formula & space group & method & mh* (∥ a) [mₑ] & hole effective mass along the c axis [mₑ] & mh* along b [mₑ] \\
\hline
orthorhombic ZnLuRbS3 & Cmcm & r2SCAN+rVV10 & 0.32 & 2.3 & 4.9 \\